First-principles data

crystal & space group & case & theory & result \\
\hline
L12 AuCu3 & Pm-3m, cubic & (111) facet, outermost layer AuCu3, subsurface AuCu3 & DFT (r2SCAN) & change in distance of the outermost Au atoms from the slab midplane on relaxation 0.04 angstrom; change in distance of the outermost Cu atoms from the slab midplane on relaxation -0.06 angstrom \\
TaWO4 & Cmmm & (010) surface, ending in O over TaWO2 & r2SCAN+U & change in distance of the outermost O atoms from the slab midplane on relaxation -0.02 angstrom \\